Calculated properties

Crystal	Case	Functional	Remark	ΔG of the reactant complex vs. separated reactants (25 °C) [kJ/mol]	ΔG of the first intermediate (adduct) vs. separated reactants at 25 °C [kJ/mol]	ΔG(isolated reactants → transition state 2) for cleavage of the Ge–Si bond at 25 °C [kJ/mol]	ΔG(IM2) relative to isolated reactants (bond cleaved, new group on central atom, T = 25 °C) [kJ/mol]	Free energy of the H-transfer transition state TS3 relative to the isolated reactants at 25 °C [kJ/mol]	Gibbs free energy of the product complex relative to the separated reactants at 25 °C [kJ/mol]
the aqueous cleavage of the Ge-Si bond of Ge(SiH3)(OH)2-SiH3 (a cluster model of SiGe) by water	4 further explicit waters, in pure water, associative path	ωB97M-V/C-PCM//B3LYP-D4	this method missed its lab check	16.6	94.0	156.7	158.8	162.9	-11.7